First-principles data

When the breaking of the Al-N bond in a cluster model of AlN, Al(OH)2(H2O)-NHAl(OH)2(H2O), on reaction with HF2⁻ in the aqueous phase (extra explicit waters: 3, etchant: 1 M, path: new group binds to the metal first) is calculated with r²SCAN-D4/SMD//B3LYP-D4 (remark: this method missed its lab check; includes the metal's uptake of water; the metal may hold too few waters; forms with a further bridge, which can be much lower, were left out), the Gibbs free energy of the first transition state (Al-F bond formation) relative to the separated reactants at 25 °C is 5.3 kJ/mol, the ΔG(INT1) at 25 °C relative to separated reactants (scissile bond intact, incoming non-water ligand coordinated to the metal) is -46.4 kJ/mol and the Gibbs free energy change ΔG on going from the separated reactants to the second TS (Al–F bond formation) at 25 °C is -29.3 kJ/mol.
We ran ωB97M-V/SMD//B3LYP-D4 on the aqueous oxidation of the Si-Ge bond of Si(OH)-Ge at a corner of a ten-atom cage cut from silicon and capped with H, as on a (111) face, with Si elsewhere (a cluster model of SiGe) by H2O2 (stepwise oxidation mechanism, 3 additional explicit waters, etchant concentration 1 mol/L) (remark: this method missed its lab check; in ωB97M-V/SMD it lies below a neighboring minimum, so is no barrier from that side) and found that its ΔG_TS1 referenced to the separate reactants (Si–O bond making and H transfer, T = 25 °C) is 71.5 kJ/mol.
When the aqueous cleavage of the Ge-Ge bond of Ge(OGeH3)(GeH3)2-GeH3 (a cluster model of germanium under its native oxide) by water (associative route in pure H₂O, 3 explicit waters in addition to the reactants) is calculated with r²SCAN-D4/SMD//B3LYP-D4 (remark: this method missed its lab check; in ωB97M-V/SMD it lies below a neighboring minimum, so is no barrier from that side), the ΔG_TS1 referenced to the separate reactants (Ge–O bond making and H transfer, T = 25 °C) is 111.0 kJ/mol and the Gibbs free energy change at 25 °C from the isolated reactants to the third transition state (transfer of hydrogen) is 111.5 kJ/mol.
When the aqueous oxidation of the Si-Ge bond of SiH2(GeH3)-GeH3 (a cluster model of SiGe) by HO2⁻ (no further explicit waters, etchant at 1 mol/L, multistep oxidation) is calculated with DLPNO-CCSD(T)/CBS//B3LYP-D4 plus ωB97M-V/SMD solvation (remark: this method missed its lab check; no saddle was found, so a constrained structure stands in for it; with so few waters the separated reactants lie too high, so the etchant seems too reactive), the Gibbs free energy of the first transition state (Si-O bond formation) relative to the separated reactants at 25 °C is 31.4 kJ/mol.